DFT results

compound & symmetry & case & functional & remark & result \\
\hline
BaSi$_{2}$ & P4$_{3}$32, No. 212 & Nb at the Si position ($\mathrm{Nb_{Si}}$), 1 of 16 replaced & LDA & - & theoretical E$_{LUMO}$ − E$_{HOMO}$ 0.000 eV \\
chalcopyrite MgSiAs$_{2}$ & - & Pt at the Si position ($\mathrm{Pt_{Si}}$), 1 of 16 replaced & vdW-DF2 & - & theoretical E$_{LUMO}$ − E$_{HOMO}$ 0.000 eV \\
CaAl2O4 & P21/m & Fe substituting for Al (site 1 of 2), 1 in 8 & PBEsol & - & theoretical E$_{LUMO}$ − E$_{HOMO}$ 0.748 eV \\
NaMnO$_{4}$ & P2$_{1}$/c, No. 14 & neutral vacant Na site ($\mathrm{Va_{Na}}$), 24-site supercell & HSE06 & - & theoretical E$_{LUMO}$ − E$_{HOMO}$ 1.510 eV; net μ$_{spin}$ per cell 1 Bohr magnetons; maximum local spin moment 0.488 Bohr magnetons \\
K$_{2}$AgVSe$_{4}$ & Fddd, No. 70 & Cl at the Se position ($\mathrm{Cl_{Se}}$), 1 of 16 replaced & optB88-vdW & - & theoretical E$_{LUMO}$ − E$_{HOMO}$ 0.233 eV \\
AgInSe$_{2}$ & R-3m, No. 166 & Ru at the Ag position ($\mathrm{Ru_{Ag}}$), 1 of 13 replaced & r2SCAN & - & theoretical E$_{LUMO}$ − E$_{HOMO}$ 0.000 eV \\
C40 CrSi2 & P6222 & Cd substituting for Si, 4.17% Cd & v2-sregTM & doubtful: the moment doesn't fit the electron count, so bands are partly filled on this k-mesh & theoretical E$_{LUMO}$ − E$_{HOMO}$ 0.000 eV \\
CdHg$_{3}$ZnS$_{5}$ & Cm, No. 8 & Ag at the Hg position ($\mathrm{Ag_{Hg}}$) (site 3 of 3), 1 of 9 replaced & vdW-DF2 & - & theoretical E$_{LUMO}$ − E$_{HOMO}$ 0.000 eV \\